Simulation summary

Crystal  Space group  System  Functional  Net spin moment of the cell [μB]  Largest spin moment on one atom [μB]
Br2 O6 Sr1  Cc, No. 9  nitrogen-on-oxygen substitution (site 6 of 6), 1 of 24 replaced  r2SCAN  0.999  0.602
InGaS3  P61  Mo substituting for Ga, 1 in 6  PBEsol  1  0.557
B1 O3 Sb1  -  titanium-on-antimony substitution in a sheet, 1 of 6 replaced  BEEF-vdW  1  0.801
Ge1 K1 Na1 O3  Pna21, No. 33  neutral germanium vacancy, supercell size: 48 atoms  PBEsol  2  0.664